Formula & Space group & System & Functional & Remark & Surface energy [J/m²] & expt. \\
\hline
HfN2Ta(11-20) surface & P-6m2, #187 & 9.0 Å film & r2SCAN & doubtful: it includes the strain energy of another functional's geometry & 2.52 & - \\
Co2ZrSi2 & I4/mmm & (100) surface, 7.4 Å film & r2SCAN & doubtful: it includes the strain energy of another functional's geometry & 2.83 & - \\
AlCu(101) surface & P4/mmm, #123 & 10.7 Å film & PW91 & doubtful: it includes the strain energy of another functional's geometry & 0.53 & - \\
N2TaV(11-20) surface & P-6m2, #187 & 4.3 Å film & PBE & - & 2.96 & - \\
zircon-type ScPO4 & I41/amd & (110) surface, 9.4 Å film & PET-OMAD-S (machine-learned potential) & - & 0.89 & - \\
AgO4I & I-42m & (100) surface, 5.2 Å film & RPBE & doubtful: it includes the strain energy of another functional's geometry & -0.13 & - \\
CaPd2As2 & I4/mmm & (100) surface, 4.4 Å film & PBE & - & 0.66 & - \\
NRuW(100) surface & P4/nmm, #129 & 4.2 Å film & PBEsol & - & 2.45 & - \\
chalcopyrite As2BeSn(110) surface & - & 15.8 Å film & r2SCAN & - & 0.85 & - \\
Mo2Ta3W(010) surface & Amm2, #38 & 6.4 Å film & PET-OMAD-S (machine-learned potential) & - & 3.46 & - \\
ordered PbS0.8Te0.2(010) surface & C2/m, #12 & 8.6 Å film & r2SCAN & doubtful: it includes the strain energy of another functional's geometry & 0.27 & - \\
orthorhombic tungsten diphosphide(010) surface & - & 11.2 Å film & PET-OMAD-S (machine-learned potential) & - & 1.44 & - \\
CaGa2Sb2(11-20) surface & R-3m, #166 & 8.7 Å film & rSCAN & doubtful: it includes the strain energy of another functional's geometry & 0.64 & - \\
CuLiS2(100) surface & Pnnm, #58 & 11.7 Å film & PBE & doubtful: it includes the strain energy of another functional's geometry & 0.23 & - \\
CNb2S MAX phase(11-20) surface & P63/mmc, #194 & 4.9 Å film & PBEsol & - & 2.10 & - \\
hexagonal close-packed elemental lithium(0001) surface & - & 10.0 Å film & MEAM (force field) & - & 0.37 & - \\
Fe3Ni2(100) surface & C2/m, #12 & 5.7 Å film & SevenNet-0 (machine-learned potential) & - & 1.46 & - \\
HfZrN2 & P4/mmm & (110) surface, 9.0 Å film & PW91 & doubtful: it includes the strain energy of another functional's geometry & 1.41 & - \\
AuPd(11-20) surface & R-3m, #166 & 8.4 Å film & rSCAN & doubtful: it includes the strain energy of another functional's geometry & 1.44 & - \\
GeNiPdSi(010) surface & P21/m, #11 & 6.9 Å film & PBEsol & - & 1.63 & - \\
Mo2W(010) surface & Cmmm, #65 & 13.2 Å film & EAM (force field) & - & 2.46 & - \\
orthorhombic platinum monosilicide(010) surface & Pnma, #62 & 7.3 Å film & PW91 & doubtful: it includes the strain energy of another functional's geometry & 1.48 & - \\
CdO & F-43m & (110) surface, 7.2 Å film & PET-OMAD-S (machine-learned potential) & - & 0.82 & CdO (Fm-3m): mean surface energy = 0.5 J/m² (rough surface enthalpy from heat of dissolution of powder, heat of solution calorimetry) \\
Al2BN3(100) surface & Cmc21, #36 & 13.4 Å film & MACE-MPA-0 (machine-learned potential) & - & 2.37 & - \\